| crystal | case | theory | remark | result |
|---|---|---|---|---|
| clean RuO₂(110) slab | etch step CF4(g) → CF3 (on 1 Ru) + F (on 1 Ru), where the CF3 is held only through its F, with no bond from its C to the surface (CF4 breaking its C-F bond), cell area 1.18 nm² | rev-vdW-DF2//r2SCAN+rVV10 | not checked against measurements; a far lower form of the product probably exists; its electronic state is in doubt; r2SCAN+rVV10's magnetism here may be an artefact | reaction energy relative to the separated reactants 1.13 eV |
| H/Ge(100)-(2×1) with H-Ge-Ge-H dimers | etch step F2(g) → F (on a further Ge) + F (on the site's neighbour H), with the surface's Ge-H (the named bond) parted, which frees HF (the first reaction of F2 near the Ge-H end group's bond of (*Ge)2(*GeH)GeH), in-plane cell area of 1.28 nm² | rev-vdW-DF2//r2SCAN+rVV10 | not checked against measurements | product energy relative to the separated reactants -4.47 eV |